First-principles data

Formula  Symmetry  System  Theory  Remark  Isotropic part of the ²⁹Si hyperfine tensor [MHz]  Anisotropic ²⁹Si hyperfine constant b (A∥ = a + 2b) [MHz]
diamond cubic Si  Fd-3m  B-Si pair (B_{Si}–Si_{i}), charge 0, spin 1/2, about Cs symmetry, nucleus: Si with 4 Si at 2.32 to 2.38 Å, 4.58 Å from the atom with the most spin  r2SCAN on HSE06 geometries  this charge is never the stable one; rough, as it's sensitive to the k-mesh; the isotropic part lacks core polarization  -5.08  -2.68